Simulation summary

| Crystal | Symmetry | System | Functional | Result |
|---|---|---|---|---|
| Hg2Zn2TeS3 | C2 | - | r2SCAN+rVV10 | formation energy -0.5 eV/atom |
| CuGaSeS | Cc | temperature: 600, bands: hse06, carriers: electrons, doping: 19 | phonons at Γ and the response to a field (r2SCAN) | static dielectric constant εs (AMSET input) 10.8; effective polar optical phonon energy ħω_po 35 meV |
| RbHg3Br7 | C2/m | - | r2SCAN+rVV10 | bulk modulus 14 GPa |
| Cu2GaAlSe2S2 | C2 | - | B3LYP | theoretical direct gap Eg^dir 2.28 eV; theoretical Eg (with SOC) 2.26 eV; crystallographic density Dx 4.34 g/cm3; energy relative to competing phases 33 meV/atom |